1. COSe (R3m): HSE06+D3 atomic volume 25.6 Å^3/atom
2. CsCl-type NiHf: DFT-PBEsol atomic volume 15.5 Å^3/atom